{"compound": "hafnium selenide Hf2Se3", "space_group": "C2/m", "method": "DFT-r2SCAN", "bulk modulus [GPa]": 76}